- a vacancy of O at the 180° domain wall on (100) in polar orthorhombic (Pca21) Hf0.5Zr0.5O2, with the tetragonal pattern reversed and the polar layers in register, cations ordered in planes that alternate along c, charge 0, defect at (0.25, 0.75, 0.25) of the non-polar parent's cell, 3-fold O site, one defect per 51 Å² of wall, wall moving with oxygen crossing the cation plane: r2SCAN on r2SCAN+rVV10 geometries (remark: not checked against measurements) pristine-wall migration barrier for the same area of wall 0.105 eV